[PBEsol] Fe₃CoNi (R3m) (remark: not the ground state): magnetic moment = 1.63 μ_B/atom
[TM] fcc Co: magnetic moment = 1.68 μ_B/atom; vs experiment: saturation moment per atom = 1.7 μB (close-packed cubic)
[r²SCAN+D3(BJ)] Ta₂WS₅Se (Cm), two-dimensional (2D) nanosheet, 1 ML: E_form = -1.02 eV atom⁻¹
[HSE06] InBiS2 (P21/m), (100) surface, 12.5 Å film: DOS within ~0.2 eV of E_F = 0.096 states/eV per atom
[r²SCAN+SOC] Ga₆NAs₄Sb (Cm), neutral vacancy on the Ga sublattice (VGa) (site 3 of 6), pure-element reservoirs, 36-atom supercell (remark: doubtful: it includes the strain energy of another functional's geometry): formation enthalpy = 1.82 eV
[r²SCAN+SOC] VMo₂B₂ (P4/mbm) (remark: doubtful: it includes the strain energy of another functional's geometry): E_form = -0.62 eV atom⁻¹
[PBEsol] Zr₃InC (Cmcm): DOS within ~0.4 eV of E_F = 0.682 states/eV per atom
[vdW-DF-cx] Ba₃AlN₃ (P6₃/m), neutral vacancy on the Al sublattice (VAl), 42 atoms/cell: total magnetization of the cell = 3 μ_B, maximum atom-resolved spin moment = 0.485 μ_B
[HSE06] Sc₆SiS₅ (C2/m), Si-site In (InSi), site fraction 1/4 (remark: doubtful: it includes the strain energy of another functional's geometry): ΔE_sub = 2.06 eV
[r²SCAN+rVV10] Y3Sc7 (C2/m), (010) surface, 4.7 Å film: theoretical energy gap = 0.00 eV
[SOGGA11] Yb₅Ag₃ (Fmmm), Yb-site Y (YYb) (9-fold site), site fraction 1/20 (remark: doubtful: it includes the strain energy of another functional's geometry): ΔE_sub = 0.13 eV
[r2SCAN] MnIr₃Al₂ (P4/mmm), neutral vacancy on the Mn sublattice (VMn), pure-element reservoirs, 24-atom supercell: formation enthalpy = 2.76 eV
[LDA] (110) Fe₂AlSi surface (P4/mmm), 7.9 Å thick layer: electron work function = 4.94 eV
[r2SCAN] K4BeAs2 (R-3m), neutral Be-on-As antisite, 49-atom cell: mean radial displacement of the defect's first coordination shell (positive outward) = 0.026 angstrom, largest host-atom relaxation distance = 0.090 angstrom
[PBEsol] BaLaPd₂Ga₂, film with its surfaces parallel to the (11-20) planes, ca. 9 Å thick, outermost gallium exchanged for aluminum: theoretical energy gap = 0.00 eV
[r2SCAN] beta-NaFeO2-type MgSiN₂, Mg-site Y (YMg), site fraction 1/8: ΔE_sub = 2.00 eV
[HSE06] Sr4SbAsBr2 (P21/m): unit cell dimension a = 9.198 angstrom, unit-cell edge length b = 4.664 angstrom, unit-cell parameter c = 13.25 angstrom, mass density = 4.131 g/cc, mean nearest-neighbour (NN) spacing = 3.167 angstrom, conventional unit-cell parameter β = 91.43 deg
[r2SCAN] (110) FePd₄ surface (I4/m), 12.9 Å thick layer: theoretical energy gap = 0.00 eV
[SevenNet-l3i5 (machine-learned potential)] Nb₂MoAl₁₂ (Cm): E_form = -0.28 eV atom⁻¹
[PET-OMat-S (machine-learned potential)] (010) PdNiGeSi surface (Pmc2₁), 17.8 Å thick layer: specific surface energy = 1.34 J/m^2
[LDA] (110) V₂NiCu surface (P4/mmm), 8.8 Å thick layer (remark: doubtful: it includes the strain energy of another functional's geometry): specific surface energy = 2.77 J/m^2
[r²SCAN+rVV10] Ga₃P₂As (Pmn2₁), neutral native P interstitial (Pᵢ), pure-element reservoirs, 24-atom supercell (remark: doubtful: it includes the strain energy of another functional's geometry): formation enthalpy = 3.61 eV
[PBEsol] Ca₂Mn₃NiAs₄ (P-4m2): volume per atom = 17.4 Å³/atom
[r²SCAN+rVV10] Mo₄S₂TeSe₅ (Pm): average distance from Te to its 3 nearest neighbors = 2.699 angstrom, average distance from Se to its 3 nearest neighbors = 2.531 angstrom